[r²SCAN] CaRu2Be3 [P6/mmm, #191]: density = 5.52 g/cm³, energy above competing phases = 184 meV/atom, cohesive energy = 4.51 eV/atom, states at Fermi level = 0.30 per eV per atom
[r²SCAN] NiRh2Sb2Te4 [Pmn21]: density = 8.11 g/cm³, cohesive energy = 3.69 eV/atom, states at Fermi level = 0.484 per eV per atom
[r²SCAN] CaPt [Pm-3m, #221]: density = 9.39 g/cm³, energy above competing phases = 50 meV/atom, cohesive energy = 4.80 eV/atom, states at Fermi level = 0.24 per eV per atom
[r2SCAN+rVV10] BaBePH [P3m1, #156]: density = 4.30 g/cm³, cohesive energy = 3.83 eV/atom
[r²SCAN] pyrite CuS2: density = 4.38 g/cm³, energy above competing phases = 10 meV/atom, cohesive energy = 3.45 eV/atom, states at Fermi level = 0.48 per eV per atom [experimental value: density = 4.24 g/cm³ (pyrite type)]
[GGA-PBEsol] scheelite-type CaZnF4: density = 3.98 g/cm³
[r²SCAN] Ca2AlTaO6 [P2_1/c, #14]: density = 5.76 g/cm³, energy above competing phases = -31 meV/atom, cohesive energy = 6.64 eV/atom
[r²SCAN] BaMgH4 [Cmcm, #63]: density = 3.40 g/cm³, energy above competing phases = 5 meV/atom, cohesive energy = 2.69 eV/atom
[GGA-PBEsol] Sr2CaTeO6 [R-3]: density = 5.27 g/cm³
[r²SCAN] CuZn [P4/nmm, #129]: density = 8.54 g/cm³, energy above competing phases = 42 meV/atom, states at Fermi level = 0.24 per eV per atom [experimental value: CuZn (zhanghengite, Pm-3m): density = 8.32 g/cm³ (calculated from X-ray cell)]
[r2SCAN+rVV10] PbSn2O6 [P-31m, #162]: density = 7.99 g/cm³, energy above competing phases = 78 meV/atom, cohesive energy = 4.58 eV/atom
[r²SCAN] Pt2InSb [Pmmn, #59]: density = 12.73 g/cm³, energy above competing phases = 10 meV/atom, cohesive energy = 4.64 eV/atom, states at Fermi level = 0.40 per eV per atom
[r2SCAN+rVV10] Ca2SbI [R-3m, #166]: density = 3.98 g/cm³, energy above competing phases = 14 meV/atom, cohesive energy = 3.64 eV/atom
[r²SCAN] FeNiSi [Pnma]: density = 6.93 g/cm³, energy above competing phases = 32 meV/atom, cohesive energy = 5.02 eV/atom, states at Fermi level = 0.33 per eV per atom
[r²SCAN] TmPtP [P-6m2, #187]: density = 11.92 g/cm³, states at Fermi level = 0.33 per eV per atom
[r²SCAN] PrGaGe [I4_1md, #109]: density = 6.98 g/cm³, energy above competing phases = -9 meV/atom, states at Fermi level = 0.25 per eV per atom